Computed values

orthorhombic Sc2ZnN (001) surface [Cmcm, No. 63], t_film = 8.8 Å
functional: r2SCAN+D3(BJ)
density of states within about 0.2 eV of the Fermi level: 0.667 states/eV per atom

Sr3Al2Ge2, thin (010)-oriented layer, approximately 7 Å thick
functional: AM05
density of states within about 0.2 eV of the Fermi level: 0.560 states/eV per atom